TiSi2 in Fddd, free-standing 3.09 nm thick (010) film, with a the shortest axis and c the longest, 45 atomic layers, both faces Si-terminated and cut 0.72 Å above the next Ti layer; r2SCAN; density of states at the Fermi level 0.393 states/(eV atom)
orthorhombic NiSi in Pnma, no. 62, unsupported 1.17-nm-thick nanosheet with (010) faces, made, thickness: 7 atomic layers, adsorbate: Cl (ordered, top side only), coverage: 3.5 atoms/nm²; PBEsol on rescaled r2SCAN geometries; N(EF) per atom of the conductor 0.319 states/(eV atom)
W in Im-3m, randomly placed Zn atoms on W sites, 3.0 per 100 lattice sites; PBEsol; density of states at the Fermi level 0.44 states/(eV atom)
Mo3Si in Pm-3n, free-standing 1.12 nm thick (110) film, 13 atomic layers, both faces Si-terminated; PBEsol + non-self-consistent spin-orbit coupling on rescaled r2SCAN geometries; density of states at the Fermi level 0.496 states/(eV atom)
tetragonal Pt2Si in I4/mmm, no. 139, freestanding nanowire (growth direction [110], diameter 0.8 nm), Pt12Si6 per period, 18 atoms in total; RPBE on rescaled r2SCAN geometries; density of states at the Fermi level 0.349 states/(eV atom)
YSi in Cmcm, randomly placed Si atoms on Y sites, 6.2 per 100 lattice sites, or 12% of the Y sites; LDA on PBEsol geometries (remark: many defects may have changed form on relaxing); density of states at the Fermi level 0.53 states/(eV atom)
cubic Rh in Fm-3m, no. 225, unsupported 3.95-nm-thick nanosheet with (111) faces, made, 18-layer slab; PBEsol + non-self-consistent spin-orbit coupling on rescaled r2SCAN geometries (remark: functionals differ widely on its moments); density of states at the Fermi level 1.31 states/(eV atom)
amorphous-phase Ru54W36N10, formed by rapid cooling of the melt; r2SCAN on PBEsol geometries (remark: not fully relaxed; a learned potential made the glass); N(EF) 0.72 states/(eV atom)
hexagonal Ti in P6_3/mmc, no. 194, freestanding nanowire (growth direction [2-1-10], diameter 0.47 nm), 3 atoms/cell; PBEsol on rescaled r2SCAN geometries; density of states at the Fermi level 2.35 states/(eV atom)
trigonal Pd2Al3 in P-3m1, no. 164, unsupported 0.8-nm-thick nanosheet with (10-10) faces, made, 7-layer slab, Al-terminated on both sides; RPBE on rescaled r2SCAN geometries; density of states at the Fermi level 0.266 states/(eV atom)
W2N in I41/amd, free-standing 0.8 nm diameter [100] nanowire, 18 atoms per repeat, as W12N6; RPBE on rescaled r2SCAN geometries (remark: partly reconstructed from the ideal cut); density of states at the Fermi level 0.904 states/(eV atom)
Cu in Fm-3m, randomly placed Rh atoms on Cu sites, 2.9 per 100 lattice sites; PBEsol; density of states at the Fermi level 0.31 states/(eV atom)